| compound | symmetry | system | functional | remark | formation energy per atom [eV atom⁻¹] | experimental value |
|---|---|---|---|---|---|---|
| MnP-type NiSi | Pnma | - | r²SCAN+rVV10 | doubtful: it includes the strain energy of another functional's geometry | -0.49 | formation enthalpy -85.772 kJ/mol, or -0.44448 eV/atom |
| AsSe2 | C2/m | sheet, layer count 1 | PBEsol+D3 | doubtful: it includes the strain energy of another functional's geometry | 0.07 | - |
| PtPdZn4 | C2/m | - | N12 | doubtful: it includes the strain energy of another functional's geometry | -0.43 | - |
| SrPd4In6 | I-42m | - | GGA-PBEsol | - | -0.52 | - |
| hexagonal CsVCl3 | P63/mmc | - | r²SCAN+rVV10 | not the ground state; doubtful: it includes the strain energy of another functional's geometry | -2.06 | - |
| BeGaSiN3 | Cc | - | SevenNet-l3i5 (machine-learned potential) | - | -0.96 | - |
| Hf6Zr2C4N | C2/m | - | PET-MAD-S 1.6 (machine-learned potential) | - | -1.03 | - |
| CaAsSe3 | P1 | - | PET-MAD-S 1.6 (machine-learned potential) | - | -0.90 | - |